| crystal | symmetry | functional | result |
|---|---|---|---|
| Zn2Mg15Sr2 | R-3m, No. 166 | r2SCAN | bulk resistivity times mean free path along the axis where the product is largest 23.4 ×10⁻¹⁶ Ω m² |
| Pd8NbTa2 | C2/m, No. 12 | r2SCAN | bulk resistivity times mean free path along the axis where the product is largest 35.9 ×10⁻¹⁶ Ω m² |
| Rh2Ca5 | C2/m, No. 12 | r2SCAN | bulk resistivity times mean free path along the axis where the product is largest 30.0 ×10⁻¹⁶ Ω m² |
| Sn3Pd4Ca2Sb | P-4m2, No. 115 | r2SCAN | bulk resistivity times mean free path along the axis where the product is largest 52.7 ×10⁻¹⁶ Ω m² |
| Ga2Ag5Ba | Immm, No. 71 | r2SCAN | bulk resistivity times mean free path along the axis where the product is largest 23.3 ×10⁻¹⁶ Ω m² |
| C18H12AuS12 | P-1, No. 2 | r2SCAN+rVV10 | bulk resistivity times mean free path along the axis where the product is largest 296 ×10⁻¹⁶ Ω m²; spin polarisation of the current 5 % |
| SnLaSe | P4/nmm, No. 129 | r2SCAN+rVV10 | bulk resistivity times mean free path along the axis where the product is largest 118 ×10⁻¹⁶ Ω m² |
| TiSb | Cmcm, No. 63 | r2SCAN | bulk resistivity times mean free path along the axis where the product is largest 51.4 ×10⁻¹⁶ Ω m² |
| AlLa3 | Pmmn, No. 59 | r2SCAN | bulk resistivity times mean free path along the axis where the product is largest 21.8 ×10⁻¹⁶ Ω m² |
| SnAl5Sr3Ba2 | P-6m2, No. 187 | r2SCAN | bulk resistivity times mean free path along the axis where the product is largest 98.6 ×10⁻¹⁶ Ω m² |
| Cu2IrSc8 | C2/m, No. 12 | r2SCAN | bulk resistivity times mean free path along the axis where the product is largest 68.4 ×10⁻¹⁶ Ω m² |
| Pd7AlGe2 | I4/mmm | r2SCAN | bulk resistivity times mean free path along the axis where the product is largest 19.3 ×10⁻¹⁶ Ω m² |